PBEsol gives the (113) twin boundary of C54 TiSi₂ with an interstitial B atom (one solute atom per 0.72 nm², with a the shortest axis and c the longest) (remark: not checked against measurements) an interstitial segregation energy from bulk TiSi₂ at the lowest-energy segregation site (negative if exothermic) of -0.84 eV.